Simulation summary

Crystal & Space group & Case & Method & Remark & Result \\
\hline
LiCaSn & P-6m2 & - & DFT-HSE06 & - & D(E) averaged from about 0.2 eV below to about 0.2 eV above E_F 0.281 states/eV per atom \\
TaFePt2 & I4/mmm & neutral antisite tantalum on the platinum sublattice (TaPt), 36-atom cell & DFT-r2SCAN & - & D(E) averaged from about 0.4 eV below to about 0.4 eV above E_F 0.543 states/eV per atom; spin polarisation in the vicinity of the Fermi level -25.35 %; cell spin magnetic moment 23.27 μ_B; highest spin moment of any atom 2.943 μ_B \\
K3NaAg2SbBi & Pm & - & DFT-r2SCAN & - & alloy formation enthalpy from the Amm2 parent compounds Na4Ag2SbBi and K4Ag2SbBi 12.43 meV atom⁻¹ \\
VCoGe & F-43m & As substituting for Ge, 1 in 8 & r2SCAN+rVV10 & doubtful: the moment doesn't fit the electron count, so bands are partly filled on this k-mesh & cell spin magnetic moment 0.635 μ_B; highest spin moment of any atom 0.304 μ_B \\
RbNaTa2O6 & P4/mmm & neutral hydrogen interstitial (H_i), 30-atom cell, from the pure elements & DFT (LDA) & doubtful: it includes the strain energy of another functional's geometry & E_f 0.38 eV \\
Ta2Co3Au2 & R-3m & (0001) surface, 19.9 Å film & DFT-PBEsol & - & computed E_gap 0.00 eV \\
CuMnSnSe4 & Imma & neutral antisite tin on the manganese sublattice (SnMn), 28-atom cell, from the pure elements & DFT-r2SCAN & doubtful: it includes the strain energy of another functional's geometry & E_f 1.60 eV \\
HfZr2Cu (110) surface & P4/mmm & 8.9 Å film & DFT-r2SCAN & - & average nearest-neighbor distance 2.774 angstrom; slab thickness between the outermost nuclei 6.695 angstrom; minimum interatomic distance 2.683 angstrom \\
Ti2PtSi2 & P4/mbm & - & rev-vdW-DF2 & doubtful: it includes the strain energy of another functional's geometry & formation energy per atom -0.87 eV per atom \\
Y2Ni3ZnGa4 & P-4m2 & neutral antisite nickel on the yttrium sublattice (NiY), 30-atom cell & HISS & - & D(E) averaged from about 0.4 eV below to about 0.4 eV above E_F 0.436 states/eV per atom \\
Tl2PtCl6 & Fm-3m & - & GAM & - & computed largest energy gap near the Fermi level 1.559 eV; computed energy gap between occupied and unoccupied states 1.559 eV \\
Ba2Cu6P3 (10-10) surface & P-62m & 6.7 Å film & SevenNet-0 (machine-learned potential) & - & surface energy per unit area 0.40 J/m2 \\